Calculated properties

DFT (LDA) run on monoclinic AlCuPt4 (Cm) finished: magnetization M = 0.0 μB/atom